First-principles data

Q: What does GGA-PBEsol give for the band of the antisymmetric Si-N stretch of NH2 bonded to two Si (one mode per cell) at the reacting site before the step N-MoF5* + N2H4 → N-MoF4(NHNH2)* + HF (earlier: MoF6 binds at N-H and loses F as HF; one surface proton had also moved) on β-Si3N4(0001) with 6.0 NH2 and 6.0 NH per nm² (1.5 nm² cell) (remark: such values missed their lab check in r2SCAN+rVV10; less sure, as it couples to atoms that were held)?
A: The harmonic normal-mode frequency is 729 cm⁻¹.

Q: What does GGA-PBEsol give for a cluster of 6 Zn atoms on the bare InP(110) surface (non-reacted adsorption configuration) (remark: the same calculation in r2SCAN+rVV10 missed its lab check; the flat form isn't level)?
A: The energy change on going from the flat-lying to the heaped or upright form is -0.02 eV.

Q: What does HSE give for Lu on Hf's site next to S on O's site in monoclinic HfO2 [P21/c] (in its lowest form at each charge) (remark: not checked against measurements)?
A: The ΔE^f (q = +3, EF = Ev, hydrostatic, ΔV/V0 = -1.5%) is 200 meV, the ΔE^f (q = +3, EF = Ev, hydrostatic, ΔV/V0 = +1.5%) is -256 meV, the E_form(ε_biax = -2%) − E_form(ε_biax = 0), (001) plane, q = +3, EF = EV is 389 meV, the E_form(ε_biax = +2%) − E_form(ε_biax = 0), (001) plane, q = +3, EF = EV is -589 meV, the formation energy relative to the unstrained crystal at -1% strain under [100] uniaxial stress, charge +3, Fermi energy at the valence band edge is 30 meV and the formation energy relative to the unstrained crystal at +1% strain under [100] uniaxial stress, charge +3, Fermi energy at the valence band edge is -51 meV.

Task: estimate the ωB97M-V//r2SCAN+rVV10 result for the reaction O-VO(OiPr)2* + H2O → O-V(OH)2(OiPr)2* (addition across a double bond; following O-H* + VO(OiPr)3 → O-VO(OiPr)2* + iPrOH; the grafted V is bonded to one O of the surface) on α-cristobalite SiO2(101) with 4.9 Q3 silanols (single Si-OH) per nm² (1.63 nm² surface cell) (remark: not checked against measurements).
Answer: adsorption energy of the reactant before it reacts (negative values mean binding) -0.66 eV, reaction energy ΔE, separated reactants → product 0.55 eV and ΔE_rxn from the separated reactants to the product, at the most favourable site found 0.38 eV

Task: estimate the r²SCAN result for an In atom (with a share of the trapped electrons; neighbours O at 2.07, 2.40, 2.41 and 2.46 Å; nearest metal In at 3.00 Å; 1.59 Å from the defect) at an O vacancy (charge 0; the missing O was bonded to 3 In and 1 Zn; nearest metals In at 1.6 Å, In at 2.1 Å, In at 2.4 Å, Zn at 2.7 Å and In at 3.7 Å) in amorphous indium-zinc oxide (2:1 In:Zn) (remark: a learned potential made the glass; it may ionize in a larger cell).
Answer: Δns in the atomic sphere relative to the same atom without the defect 0.22

Q: What does r2SCAN+rVV10//rev-vdW-DF2 give for H2O* dissociation to OH* + H* on F/Rh(111) with 11.9 F atoms/nm² (surface cell area 1.01 nm²) (remark: not checked against measurements; the slab's lower magnetic state isn't used)?
A: The ΔE of reaction with adsorbates at infinite separation is 2.05 eV.

Q: What does harmonic transition-state theory on rev-vdW-DF2 give for the reaction WH2Cp2* → WH2(cyclo[CCHCHCHCH])(Cp)* + H* on W(110) (remark: this method missed its lab check on barriers; an adsorbate's ring lies on the surface, and has nearly left its metal; it probably has a faster way to split)?
A: The base-10 logarithm of the forward reaction rate constant in s⁻¹ at 200 °C is 6.8, the base-10 logarithm of the forward reaction rate constant in s⁻¹ at 300 °C is 8.0, the base-10 logarithm of the forward reaction rate constant in s⁻¹ at 400 °C is 8.8 and the log10 of the reverse reaction rate per site in s⁻¹ at unit coverages and 300 °C is 0.1.

Task: estimate the optB86b-vdW on r2SCAN geometries result for a chromium substitutional on silicon (Cr_{Si}) in Ni3Si [Pm-3m] (Δμi ≤ 0 and vacancy E_f ≥ 0 as the only bounds on the rich limits, no limits from other compounds) (remark: not checked against measurements).
Answer: Cr impurity formation energy in the Ni-rich limit, referenced to bulk Cr 0.32 eV and Cr impurity formation energy in the Si-rich limit, referenced to bulk Cr 2.12 eV